Crystal, Space group, Method, Result
Ti₂VZnN, P4/mmm, DFT (r2SCAN), nitrogen 2p occupation number per atom 4.2; band center ε_2p − E_F of occupied N states -5.82 eV
IrPdGe₂, P2₁/m, DFT (r2SCAN), germanium 4p occupation number per atom 2.6; band center ε_4p − E_F of occupied Ge states -4.09 eV
BaAg₂Ge₂, I4/mmm, DFT (r2SCAN), germanium 4p occupation number per atom 3.4; band center ε_4p − E_F of occupied Ge states -2.41 eV
NaEu₂Se₃, Immm, r2SCAN+rVV10, europium 5d occupation number per atom 1.6; europium 4f occupation number per atom 6.6; band center ε_4f − E_F of occupied Eu states -0.54 eV; selenium 4p occupation number per atom 4.7; band center ε_4p − E_F of occupied Se states -2.02 eV
CuSe₂Cl, P2₁/c, r2SCAN+rVV10, copper 3d occupation number per atom 9.7; occupied Cu 3d band centre relative to the VBM -1.55 eV; selenium 4p occupation number per atom 4.1; occupied Se 4p band centre relative to the VBM -3.90 eV; chlorine 3p occupation number per atom 5.6; occupied Cl 3p band centre relative to the VBM -3.30 eV
NaCaY(SO₄)₃, R3c, DFT (r2SCAN), yttrium 4d occupation number per atom 1.1; occupied Y 4d band centre relative to the VBM -4.14 eV; sulfur 3p occupation number per atom 1.2; occupied S 3p band centre relative to the VBM -6.06 eV; oxygen 2p occupation number per atom 4.9; occupied O 2p band centre relative to the VBM -2.72 eV
HoNiGa, Pnma, DFT (r2SCAN), holmium 5d occupation number per atom 2.2; band center ε_5d − E_F of occupied Ho states -2.49 eV; nickel 3d occupation number per atom 8.8; band center ε_3d − E_F of occupied Ni states -1.89 eV; gallium 4s occupation number per atom 1.2; band center ε_4s − E_F of occupied Ga states -6.73 eV
CeCu₂Al₃, P6/mmm, DFT (r2SCAN), aluminum 3p occupation number per atom 2.4; band center ε_3p − E_F of occupied Al states -3.38 eV
FeNi, C2/m, DFT (r2SCAN), iron 3d occupation number per atom 6.7; band center ε_3d − E_F of occupied Fe states -3.06 eV; nickel 3d occupation number per atom 8.8; band center ε_3d − E_F of occupied Ni states -2.39 eV
LaFeGe₂, P-1, DFT (r2SCAN), germanium 4s occupation number per atom 1.4; band center ε_4s − E_F of occupied Ge states -8.81 eV; germanium 4p occupation number per atom 2.9; band center ε_4p − E_F of occupied Ge states -2.96 eV
Ti₂NbN₃, Immm, DFT (r2SCAN), titanium 3d occupation number per atom 2.5; band center ε_3d − E_F of occupied Ti states -4.08 eV; niobium 4d occupation number per atom 3.5; band center ε_4d − E_F of occupied Nb states -4.41 eV; nitrogen 2p occupation number per atom 4.2; band center ε_2p − E_F of occupied N states -5.81 eV
Ca₂IrCu, P4/mmm, DFT (r2SCAN), iridium 5d occupation number per atom 8.7; band center ε_5d − E_F of occupied Ir states -1.86 eV; copper 3d occupation number per atom 9.9; band center ε_3d − E_F of occupied Cu states -2.73 eV
Ba3SbAs, P21/c, r2SCAN+rVV10, barium 5p occupation number per atom 6.0; occupied Ba 5p band centre relative to the VBM -13.51 eV; antimony 5s occupation number per atom 1.8; occupied Sb 5s band centre relative to the VBM -7.94 eV; antimony 5p occupation number per atom 4.9; occupied Sb 5p band centre relative to the VBM -1.15 eV
Li₂Co(PO₄)F, Pnma, r2SCAN+U, cobalt 3d occupation number per atom 7.2; occupied Co 3d band centre relative to the VBM -2.33 eV; phosphorus 3p occupation number per atom 1.1; occupied P 3p band centre relative to the VBM -5.86 eV; oxygen 2p occupation number per atom 5.1; occupied O 2p band centre relative to the VBM -3.62 eV
V₃Mo₆Cr₂, C2/m, DFT (r2SCAN), vanadium 3d occupation number per atom 3.9; band center ε_3d − E_F of occupied V states -1.62 eV; molybdenum 4d occupation number per atom 5.3; band center ε_4d − E_F of occupied Mo states -2.58 eV; chromium 3d occupation number per atom 5.0; band center ε_3d − E_F of occupied Cr states -1.98 eV
Sc₆CoBi₂, P-62m, DFT (r2SCAN), bismuth 6p occupation number per atom 4.0; band center ε_6p − E_F of occupied Bi states -3.21 eV
Cs₂CaSnF₆, Fm-3m, DFT (r2SCAN), fluorine 2p occupation number per atom 5.8; occupied F 2p band centre relative to the VBM -3.64 eV
Ra2Eu(BO3)2, C2/m, DFT (r2SCAN), europium 5d occupation number per atom 0.9; band center ε_5d − E_F of occupied Eu states -6.76 eV; europium 4f occupation number per atom 6.9; band center ε_4f − E_F of occupied Eu states -0.14 eV; boron 2p occupation number per atom 1.0; band center ε_2p − E_F of occupied B states -7.92 eV
P2S3, Pmn21, r2SCAN+rVV10, phosphorus 3p occupation number per atom 2.9; sulfur 3p occupation number per atom 4.3; occupied S 3p band centre relative to the VBM -2.87 eV
SrCaZnSbAs, Cmc21, r2SCAN+rVV10, arsenic 4s occupation number per atom 1.8; occupied As 4s band centre relative to the VBM -10.53 eV; arsenic 4p occupation number per atom 4.8; occupied As 4p band centre relative to the VBM -2.14 eV
Ca₂PdF₆, Cmce, DFT (r2SCAN), palladium 4d occupation number per atom 8.4; occupied Pd 4d band centre relative to the VBM -1.28 eV; fluorine 2p occupation number per atom 5.7; occupied F 2p band centre relative to the VBM -4.27 eV
Ca₂MnCu₃Ge₄, P-4m2, DFT (r2SCAN), manganese 3d occupation number per atom 5.6; band center ε_3d − E_F of occupied Mn states -2.86 eV; copper 3d occupation number per atom 9.7; band center ε_3d − E_F of occupied Cu states -3.38 eV; germanium 4s occupation number per atom 1.6; band center ε_4s − E_F of occupied Ge states -8.56 eV
Zr₂MnIr₄Si₃, P-4m2, DFT (r2SCAN), zirconium 4d occupation number per atom 2.9; band center ε_4d − E_F of occupied Zr states -2.45 eV; manganese 3d occupation number per atom 5.7; band center ε_3d − E_F of occupied Mn states -2.67 eV; iridium 5d occupation number per atom 8.1; band center ε_5d − E_F of occupied Ir states -3.65 eV
Ba₂IrPt₃Ge₄, P-4m2, DFT (r2SCAN), barium 5p occupation number per atom 6.0; band center ε_5p − E_F of occupied Ba states -13.15 eV; iridium 5d occupation number per atom 8.2; band center ε_5d − E_F of occupied Ir states -2.84 eV; platinum 5d occupation number per atom 9.0; band center ε_5d − E_F of occupied Pt states -3.64 eV
MnCl₆F₂, C2/m, r2SCAN+rVV10, manganese 3d occupation number per atom 4.9; band center ε_3d − E_F of occupied Mn states -3.13 eV; chlorine 3p occupation number per atom 4.9; band center ε_3p − E_F of occupied Cl states -2.63 eV; fluorine 2p occupation number per atom 5.6; band center ε_2p − E_F of occupied F states -4.19 eV
Sc₃Hf₂ZrN₆, C2/m, DFT (r2SCAN), nitrogen 2p occupation number per atom 4.2; band center ε_2p − E_F of occupied N states -4.93 eV
Ca₂Pt₂Si, C2/c, DFT (r2SCAN), platinum 5d occupation number per atom 9.2; band center ε_5d − E_F of occupied Pt states -3.83 eV; silicon 3p occupation number per atom 3.3; band center ε_3p − E_F of occupied Si states -3.60 eV
Pb₂ZnCoO₆, R3, r2SCAN+U, cobalt 3d occupation number per atom 7.2; band center ε_3d − E_F of occupied Co states -2.45 eV; oxygen 2p occupation number per atom 5.0; band center ε_2p − E_F of occupied O states -2.95 eV
Nb₂VFe₃, P6₃/mmc, DFT (r2SCAN), niobium 4d occupation number per atom 4.4; band center ε_4d − E_F of occupied Nb states -2.11 eV; vanadium 3d occupation number per atom 4.0; band center ε_3d − E_F of occupied V states -1.81 eV; iron 3d occupation number per atom 6.7; band center ε_3d − E_F of occupied Fe states -2.67 eV
La₂Mg₄PdAu, Amm2, DFT (r2SCAN), gold 5d occupation number per atom 9.7; band center ε_5d − E_F of occupied Au states -5.29 eV
LiRhIn₂, Fm-3m, DFT (r2SCAN), rhodium 4d occupation number per atom 8.5; band center ε_4d − E_F of occupied Rh states -2.26 eV; indium 5s occupation number per atom 1.1; band center ε_5s − E_F of occupied In states -6.31 eV; indium 5p occupation number per atom 2.2; band center ε_5p − E_F of occupied In states -3.36 eV
BaP₂TeO₈, R32, DFT (r2SCAN), tellurium 5p occupation number per atom 1.6; occupied Te 5p band centre relative to the VBM -6.39 eV; oxygen 2p occupation number per atom 5.0; occupied O 2p band centre relative to the VBM -3.19 eV